Computed values

SrSb2 (P21/m) by LDA (remark: doubtful: it includes the strain energy of another functional's geometry) → formation energy per atom -0.75 eV atom⁻¹
Ta2VMn (P4/mmm) by PBEsol → formation energy per atom -0.14 eV atom⁻¹
In4TeS (Cm), 1 + 1 superlattice by HSE06 (remark: doubtful: it includes the strain energy of another functional's geometry) → formation energy per atom -0.24 eV atom⁻¹
L10 VPt by LDA → formation energy per atom -0.57 eV atom⁻¹
TaMoRh2 (P4/mmm), 3 + 3 superlattice by PBEsol → formation energy per atom -0.32 eV atom⁻¹
Ir3SiGe (P2/m, #10), superlattice period 1 + 1 by HSE06 (remark: doubtful: it includes the strain energy of another functional's geometry) → formation energy per atom -0.57 eV atom⁻¹
CaCu2O3 (Pmmn) by LAK (remark: doubtful: it includes the strain energy of another functional's geometry) → formation energy per atom -1.66 eV atom⁻¹
PtNi3 (P63/mmc, #194) by PET-OMat-S (machine-learned potential) → formation energy per atom -0.05 eV atom⁻¹
Pd6AlIn (R-3m, #166), superlattice period 2 + 2 by PBEsol → formation energy per atom -0.53 eV atom⁻¹
Pt2CuIn (I4/mmm, #139) by r²SCAN → formation energy per atom -0.44 eV atom⁻¹
SrLiP (P-6m2, #187) by RPA@r2SCAN → formation energy per atom -1.06 eV atom⁻¹
TiPd2 (I4/mmm) by r²SCAN → formation energy per atom -0.66 eV atom⁻¹